DFT results

When hexagonal InGaO3 (P63/mmc) is calculated with r²SCAN, the formation energy from the elements is -1.97 eV atom⁻¹.
We ran GGA-PBEsol on a neutral Al-on-Cu antisite (site 3 of 3) in Ti5Cu3Al2 (P3m1) (40-atom cell) and found that its density of electronic states g(E) within roughly 0.4 eV on either side of the Fermi level is 0.869 states/eV per atom.
When the Li(W) defect in Al₅W (#182) (1 in 8) is calculated with r²SCAN, the density of electronic states g(E) within roughly 0.4 eV on either side of the Fermi level is 0.229 states/eV per atom.
When the Mg(Zn) defect (5-fold site) in Zn₈Cu₃Ca₃ (#12) (1 in 16) is calculated with r²SCAN, the density of electronic states g(E) within roughly 0.4 eV on either side of the Fermi level is 0.406 states/eV per atom.
When In₈N₄P₂SbAs (#1) is calculated with r²SCAN, the density is 5.922 g/cm^3, the average nearest-neighbour interatomic distance is 2.297 Å, the cell parameter a is 6.950 Å, the b-axis length is 7.736 Å, the lattice parameter c is 7.806 Å and the mean interatomic distance between arsenic and its 4 nearest neighbouring atoms is 2.591 Å.
We ran HSE on the Nb(W) defect in FeCrW (#74) (1 in 12) and found that its density of electronic states g(E) within roughly 0.4 eV on either side of the Fermi level is 0.652 states/eV per atom.
We ran MACE-MPA-0 (machine-learned potential) on MgY2S3 (I4/mmm) and found that its elastic tensor component C44 is 30.34 GPa, its Hill-averaged Poisson ratio is 0.278, its v_L (polycrystal) is 6.005 km/s, its transverse acoustic velocity v_T in polycrystalline form is 3.330 km/s and its Debye temperature from elastic constants is 404.0 K.
We ran r²SCAN on the (010) surface of Al₄Ni₂NbTa (#8) (9.4 Å film) and found that its WF is 4.29 eV.
When Au₃CuAg₁₀ (#6) is calculated with EAM (force field), the transverse acoustic velocity v_T in polycrystalline form is 1.619 km/s and the Debye temperature from elastic constants is 212.7 K.
When the (101̄0) surface of Co₃FeY₂ (#194) (8.8 Å film) is calculated with HSE (remark: doubtful: the cells may be in different spin or electronic states, so their differences needn't come from the stated change), the density of electronic states g(E) within roughly 0.2 eV on either side of the Fermi level is 0.372 states/eV per atom, the spin polarisation in the vicinity of the Fermi level is 15.68 % and the largest on-site spin moment is 3.046 μB.
We ran vdW-DF-C09 on TaTiCo6 (Pmm2) and found that its density of electronic states g(E) within roughly 0.4 eV on either side of the Fermi level is 1.187 states/eV per atom, its spin polarisation in the vicinity of the Fermi level is -43.27 % and its largest on-site spin moment is 1.131 μB.
When ScY₁₅Si₁₆ (#42) is calculated with GAM, the density of electronic states g(E) within roughly 0.4 eV on either side of the Fermi level is 0.519 states/eV per atom.
When the (112̄0) surface of Ta₂CN (#187) (7.4 Å film) is calculated with GGA-PBEsol, the WF is 4.46 eV.
When the Se(O) defect (site 3 of 5) in BaTiO₃ (barium titanium oxide) (#20) (1 in 18) is calculated with B1WC, the calculated width of the largest electronic gap close to E_F is 2.013 eV and the calculated energy of the lowest unoccupied state relative to the highest occupied state is 2.013 eV. Experiment gives undoped BaTiO3 (P4mm) a band gap of 3.1 eV (bulk).
When the V(Mo) (q = 0) defect in CoMn₂Mo (#225) (32-atom cell) is calculated with PBEsol+DMFT, the largest local d moment surviving at long times in the paramagnet is 2.387 μB and the maximum instantaneous local moment of a d shell is 2.933 μB.
We ran HSE on the Na(Ca) defect in CaSrSi₄ (#119) (1 in 5) and found that its substitution energy is 1.75 eV.
When the (110) surface of Zn₆Pd₅ (#12) (10.5 Å film) is calculated with SOGGA (remark: doubtful: it includes the strain energy of another functional's geometry), the surface energy γ is 1.48 J m⁻².
We ran HSE on A15 PtNb₃ (#223) (remark: doubtful: the average over energy may be far from the value at the Fermi level itself, and can even change the other way) and found that its density of electronic states g(E) within roughly 0.4 eV on either side of the Fermi level is 0.903 states/eV per atom.
When the (110) surface of BeGeSb₂ (#122) (6.2 Å film) is calculated with MS-B86bl, the WF is 4.73 eV.
We ran GGA-PBEsol on the Siᵢ (q = 0) defect in Rh₂Sr₂GeSi (#99) (24-atom cell, from the pure elements) and found that its E_form is 0.21 eV.
When a neutral W-on-Ge antisite in W3Ge (Pm-3n) (32-atom cell, W-rich) is calculated with HSE (remark: doubtful: it includes the strain energy of another functional's geometry), the E_form is 0.96 eV.
When the (110) surface of TiRhAs (F-43m) (4.1 Å film) is calculated with MS2 (remark: doubtful: it includes the strain energy of another functional's geometry), the surface energy γ is 1.86 J m⁻².
When the Nb(Ta) defect (site 4 of 4) in Cr₂Ta₄C₃ (#156) (1 in 16) is calculated with GGA-PBEsol, the substitution energy is 0.17 eV.
We ran WC on the (001) surface of SnSSe (F-43m) (10.6 Å film) and found that its CBM depth below vacuum is 5.39 eV.
When the v(V) (q = 0) defect in V₂NbC₂ (#166) (35-atom cell) is calculated with r²SCAN, the average outward relaxation of the first-neighbor shell around the defect is 0.031 Å and the maximum host-atom displacement Δr_max is 0.082 Å.
We ran MACE-MPA-0 (machine-learned potential) on the Oᵢ (q = 0) defect in AlPt₃Sc₂ (#166) (24-atom cell, from the pure elements) and found that its E_form is -3.04 eV.
When the Auᵢ (q = 0) defect in AgAuBaGe₂ (#119) (25-atom cell, from the pure elements) is calculated with MACE-MPA-0 (machine-learned potential), the E_form is 1.46 eV.
We ran r²SCAN+D3(BJ) on the O(N) defect in AlBNP (#26) (1 in 8) and found that its substitution energy is -1.02 eV.
We ran GGA-PBEsol on the Se(C) defect in AlZr₃C₂ MAX phase (1 in 12) and found that its density of electronic states g(E) within roughly 0.4 eV on either side of the Fermi level is 0.322 states/eV per atom.
When CaSbO₄ (#2) is calculated with GGA-PBEsol, the G_H is 36.14 GPa, the Hill-averaged Young's modulus is 96.54 GPa, the Hill-averaged Poisson ratio is 0.336, the v_L (polycrystal) is 5.761 km/s and the transverse acoustic velocity v_T in polycrystalline form is 2.867 km/s.
We ran HSEsol on the (110) surface of Ta2WMo3N4 (P4mm) (8.5 Å film) and found that its WF is 3.71 eV.
We ran r²SCAN+D3(BJ) on the (100) surface of PdRb₂H₄ (#136) (14.5 Å film) and found that its surface energy γ is 0.29 J m⁻².